Simulation summary

Q: What does HSE give for a neutral Nb vacancy (next to 8 Nb) in Nb3Mo (P4/mmm, tetragonal) (32 atoms per supercell)?
A: The density of states within about 0.4 eV of the Fermi level is 0.873 states/eV per atom.

Task: estimate the HSE result for a neutral Ti vacancy (next to 5 Nb and 5 Ti) in Ti3Nb2 (I4/mmm, tetragonal) (25 atoms per supercell).
Answer: density of states within about 0.4 eV of the Fermi level 0.978 states/eV per atom

Q: What does HSE give for neutral Au on the Pt site (next to 8 Pd and 4 Pt) in Pt3Pd4Au (C2/m, monoclinic) (supercell size: 32 atoms, reference: pure elements) (remark: doubtful: it includes the strain energy of another functional's geometry)?
A: The formation energy is 0.07 eV.

Task: estimate the r²SCAN result for a neutral C interstitial in FeIr2 (C2/c, monoclinic) (48-atom supercell, Fe-rich conditions).
Answer: formation energy 1.94 eV

Q: What does r2SCAN+rVV10 give for an atomically thin sheet of Si2Se (Cmcm, orthorhombic) (3L)?
A: The cleavage energy is 0.30 J/m2.

Q: What does r2SCAN+SOC give for a Se atom occupying a Sb lattice site (site 1 of 2) in ordered InAs0.5Sb0.5 (P1, triclinic) (on 1 of 8 sublattice sites) (remark: doubtful: it includes the strain energy of another functional's geometry)?
A: The substitution energy is -0.33 eV.

Task: estimate the r²SCAN result for a Co atom occupying a Fe lattice site in cubic BaFeO3 (on 1 of 7 sublattice sites).
Answer: density of states within about 0.4 eV of the Fermi level 0.163 states/eV per atom, spin polarisation near the Fermi level 15.36 %, net spin moment of the cell 25 μB and largest spin moment on one atom 3.132 μB

Q: What does optPBE-vdW give for a (100)-oriented PdAuAgIn surface (I-4m2, tetragonal) (film 10.4 angstroms in thickness)?
A: The work function is 4.59 eV.

Task: estimate the MACE-MPA-0+D3(BJ) (machine-learned potential) result for CuAlSeTe (Cc, monoclinic).
Answer: lowest optical phonon at the zone centre (negative if imaginary) 53.93 cm⁻¹

Task: estimate the GGA-PBEsol result for Y5PdCu4 (P4/mmm).
Answer: bulk modulus 82 GPa

Q: What does HSE12s give for an atomically thin sheet of PdSnS4 (P2/m, monoclinic) (1 ML)?
A: The computed smallest direct gap is 1.863 eV.

Task: estimate the HSE result for ZnSiO3 (Ibam, orthorhombic).
Answer: computed widest gap near the Fermi level 5.389 eV and computed gap between filled and empty levels 5.389 eV

Task: estimate the HSE result for a (001) film of Fe5Co6Al (about 12 Å thick ({110} on the underlying cubic axes), with Ir for the outermost Co).
Answer: work function 5.05 eV

Task: estimate the GFN1-xTB (tight binding) result for Te substituting for Si (site 4 of 5) in 15R-SiC (R3m) (1 in 35).
Answer: computed gap between filled and empty levels 1.177 eV

Task: estimate the DFT-LDA result for MgNi2O5 (C2221).
Answer: largest spin moment on one atom 0.740 μB

Q: What does MACE-MPA-0 (machine-learned potential) give for CaNi4Si2 (P42/mnm, tetragonal)?
A: The lowest optical phonon at the zone centre (negative if imaginary) is 112.4 cm⁻¹.